reaction CHCCHCHCHCC* + O* → CCCHCHCHCC* + OH* on the Rh(100) surface by r2SCAN+rVV10//rev-vdW-DF2 (remark: the same calculation in rev-vdW-DF2 missed its lab check) → activation barrier with respect to the separately adsorbed reactants 1.43 eV
reaction Ru(tmm)(CO)3* + O* → Ru(CO)3* + CH2C(CH2)CH2O* on Ru(10-11), tmm: trimethylenemethane by rev-vdW-DF2 (remark: this method missed its lab check; only an estimate, as no saddle converged) → activation barrier with respect to the separately adsorbed reactants 1.68 eV
the reaction RuF2* + H* → RuF* + HF* on Al/Ru-terminated RuAl(110) by RPBE//rev-vdW-DF2 (remark: the saddle is only one stage's, and another may be higher; DFT didn't follow the whole path) → activation barrier with respect to the separately adsorbed reactants 1.42 eV
reaction IrCp(CO)2* + O* → Ir(cyclo[CCHCHCHCH])(CO)2* + OH* on Ir(111) precovered with 5.0 O per nm², 1.61 nm² of surface per periodic cell by rev-vdW-DF2 (remark: this method missed its lab check on clean surfaces' barriers; an adsorbate's ring lies on the surface, and has nearly left its metal) → activation barrier with respect to the separately adsorbed reactants 1.10 eV